Calculated properties

1. monoclinic In₆As₅P (No. 8): DFT (PBE) (remark: doubtful) VRH shear modulus G 21.76 GPa, isotropic Young's modulus in the Voigt–Reuss–Hill (VRH) scheme 57.05 GPa, Poisson's ratio ν_H in the Hill approximation 0.310, calculated Vickers hardness (empirical relation) 3.286 GPa, polycrystalline longitudinal elastic wave velocity v_l 3.898 km/s, polycrystalline transverse sound velocity 2.043 km/s